WSiGe in Pmmn, no. 59, (010) facet, 8.0 Å thick film
functional: DFT (PBE)
density of states within about 0.2 eV of the Fermi level: 0.689 states/eV per atom

MnP-type NiSi, (001) facet, 11.3 Å thick film
functional: DFT (PBEsol)
density of states within about 0.2 eV of the Fermi level: 0.402 states/eV per atom

BiKS$_2$ in R$\bar{3}$m, no. 166, (11$\bar{2}$0) facet, 6.1 Å thick film
functional: DFT (PBEsol)
ionization potential: 4.24 eV

HfZrS3O in Amm2
functional: TPSS
density of states within about 0.4 eV of the Fermi level: 0.058 states/eV per atom

CdTeMoO6 in P-421m, sheet, 2 layers
functional: HSE06@PBE
ionization potential: 8.86 eV

Al$_2$GaIn$_2$As$_5$ in R3m, no. 160, (11$\bar{2}$0) facet, 8.3 Å thick film
functional: DFT-LDA
ionization potential: 5.32 eV

InGaN2 in R3m, neutral Ga vacancy, 28-atom cell
functional: PBE+D3(BJ)
net spin moment of the cell: 3 μB
largest spin moment on one atom: 0.693 μB

Al$_4$P$_2$AsSb in R3m, no. 160, (11$\bar{2}$0) facet, 10.0 Å thick film
functional: PBE+D3(BJ)
electron affinity: 4.61 eV